Calculated properties

According to r2SCAN+rVV10, Rb₃BP₂ in C2/c has a net moment of 0.00 μB/atom. At the r2SCAN level, calcium rhodium platinum phosphide (Ca₂RhPtP₂) in Pmc2₁ shows a net moment of 0.00 μB/atom. According to rev-vdW-DF2, Bi₃SbTe₂ in C2/c has a net moment of 0.00 μB/atom. At the r2SCAN level, LiFeAs in P4/nmm shows a net moment of 0.00 μB/atom. According to HSEsol, ZnPo in F-43m has a net moment of 0.00 μB/atom. According to r2SCAN, intermetallic HfNiAu in Pnma has a net moment of 0.00 μB/atom. At the r2SCAN level, intermetallic LiNpRh₂ in Fm-3m shows a net moment of 0.90 μB/atom. At the r2SCAN level, intermetallic TiTaMo in I4mm shows a net moment of 0.00 μB/atom. According to r2SCAN+rVV10, intermetallic LiBa₂Rh in R3m has a net moment of 0.00 μB/atom. At the r2SCAN level, intermetallic Ta₄Nb₄W in I4/mmm shows a net moment of 0.00 μB/atom. According to HSE06+D3, Cu₂ZnSiSe₂S₂ in C2 has a net moment of 0.00 μB/atom. At the r2SCAN level, Cu2InGaS4 in I-42m shows a net moment of 0.00 μB/atom. According to r2SCANh, cadmium molybdenum nitride (CdMoN₂) in P6₃mc has a net moment of 0.00 μB/atom. According to HSE06, lithium lanthanum antimonide (Li₃LaSb₂) in P-3m1 has a net moment of 0.00 μB/atom. According to r2SCAN, calcite CaCO3 in R-3c has a net moment of 0.00 μB/atom. At the r2SCAN level, ScTi2Al5 in P4/mmm shows a net moment of 0.00 μB/atom. According to r2SCAN, intermetallic ThAl₃ in P6₃/mmc has a net moment of 0.00 μB/atom. At the r2SCAN+rVV10 level, cadmium zinc sulfide (Cd₂ZnS₃) in Imm2 shows a net moment of 0.00 μB/atom. At the r2SCAN+rVV10 level, nickel manganese indium oxide (NiMnIn₂O₆) in P2₁/c (remark: the magnetic order is undecided) shows a net moment of 0.00 μB/atom. According to optB86b-vdW, As₃Se₂ in R-3m has a net moment of 0.00 μB/atom. According to r2SCANh, AgHg2BSe4 in I-4 has a net moment of 0.00 μB/atom. At the rev-vdW-DF2 level, HfS₃ (hafnium trisulfide) in P2₁/m shows a net moment of 0.00 μB/atom. At the r2SCAN level, intermetallic Sr₂Pt₆Zn₃ in R-3c shows a net moment of 0.00 μB/atom. According to HSE06+D3, ErSCl in Pmmn (remark: 4f moments left out) has a net moment of 0.00 μB/atom. At the r2SCAN+rVV10 level, potassium indium oxide (KInO) in C2/m shows a net moment of 0.00 μB/atom. At the r2SCAN level, intermetallic RhAl₅ in I4/mcm shows a net moment of 0.00 μB/atom. According to r2SCAN, intermetallic Tl₃Pb in P6₃/mmc has a net moment of 0.00 μB/atom. According to HSE06, Y6C2O2N in C2/m has a net moment of 0.00 μB/atom. According to r2SCAN, intermetallic ScMgGa₂ in P4/mmm has a net moment of 0.00 μB/atom. At the r2SCAN+rVV10 level, cesium gold telluride (CsAu₃Te₃) in Pm-3n shows a net moment of 0.00 μB/atom. According to HSE06, hafnium molybdenum nitride (HfMoN₂) in P-6m2 has a net moment of 0.00 μB/atom. According to PBEsol, yttrium hafnium nitride (YHf₃N₄) in R-3m has a net moment of 0.00 μB/atom.